Computed values

PET-MAD-S 1.6 (machine-learned potential) predicts that a (112̄0)-oriented surface of CdZn₃S₂Te₂ (space group P3m1) (slab thickness = 6.2 Å) has a surface energy of 0.35 J/m².
DFT (r2SCAN) predicts that Ti₄Zn (space group Fmmm) has a calculated band gap of 0.00 eV.
DFT (PBEsol) gives Na₆H₂ClF₃ (space group Cm) a transverse speed of sound in a polycrystal of 3.040 km/s and an elastic Debye temperature of 411.3 K.
DFT (r2SCAN) gives Sc substituting for Nb in Sr2AlNbO6 (space group Fm-3m) (1 in 4) a calculated widest gap near the Fermi level of 3.214 eV and a calculated gap between filled and empty levels of 0.000 eV.
DFT (PBEsol) predicts that an Ag substitutional on Cd (site 1 of 4) in Cd₄Zn₃Te₇ (space group R3m) (substituted fraction x = 1/12) has a calculated widest gap near the Fermi level of 0.462 eV and a calculated gap between filled and empty levels of 0.000 eV.
DFT-LDA gives a neutral As vacancy (site 1 of 6) in In₆GaPAs₆ (space group Imm2) (28-atom cell, μi = μi(pure element)) a defect formation energy of 2.30 eV.
r2SCAN+SOC gives Ta₁₂MoW₅ (space group P1̄) (two solute atoms far from each other) (remark: doubtful: it includes the strain energy of another functional's geometry) an interaction energy of the pair (negative for attraction) of -0.003 eV.
hybrid DFT (HSE06) predicts that a Lu substitutional on Rh in Ti₂Rh (space group I4/mmm) (substituted fraction x = 1/9) has a substitution energy of 4.84 eV.
DFT (PBEsol) gives the (110) surface of Au3Cu2 (space group I4/mmm) (4.0 Å film) a work function of 5.24 eV.
optB88-vdW gives BaCuMnSe₃ (space group Cmcm) a density of states within about 0.4 eV of the Fermi level of 0.452 states/eV per atom, a spin polarisation near the Fermi level of 72.00 % and a largest spin moment on one atom of 3.957 μB.
hybrid DFT (HSE06) predicts that DyPtGa (space group Pnma) has a net moment of 1.71 μB per atom.
DFT (r2SCAN) gives Pd₅AuIn₄ (space group P4/mmm) a density of states within about 0.4 eV of the Fermi level of 0.311 states/eV per atom.